Calculated properties

Formula & Space group & System & Theory & Remark & Result \\
\hline
BaCu$_{2}$In & #166 & - & HSE06 hybrid DFT & - & calculated band gap 0.0 eV \\
NbNi4Ga & C2/m & -2% biaxial strain in the (010) plane & SevenNet-0 (machine-learned potential) & without LO-TO splitting & ω$_{max}$(Γ) 255 cm⁻¹ \\
zincblende CdSe & - & +3% uniaxial deformation along [110] & optB86b-vdW & - & wavenumber of the lowest-lying optical phonon at the Brillouin zone centre (negative if imaginary) 158.0 cm⁻¹ \\
Hg4SeTe3 & R-3m & - & LDA (VWN) & doubtful & density of states N(E) averaged over approximately E$_{F}$ ± 0.2 eV 0.523 states/eV per atom \\
CdSbO2F & P21/m & +0.5% biaxial strain in the (100) plane & r2SCAN+D3(BJ) & - & d$_{max}$ from O to its first coordination shell 2.144 Å; ε$_{⊥}$ (normal to the (100) plane) -0.714 % \\
BaAg$_{2}$SiSe$_{4}$ & #121 & - & SevenNet-0 (machine-learned potential) & - & E$_{f}$ -0.8 eV per atom \\
TiSiO$_{4}$ & #65 & sheared by +4.5% between the [010] and [001] axes & r2SCAN meta-GGA & - & ⟨d$_{NN}$⟩ 1.809 Å; min. O–1NN distance 1.779 Å; d$_{max}$ from O to its first coordination shell 1.997 Å \\
In$_{3}$GaP$_{3}$Sb & #160 & +1.5% uniaxial deformation along [1$\bar{1}$00] & DFT (PBEsol) & - & average volume per atom 26 Å3/atom \\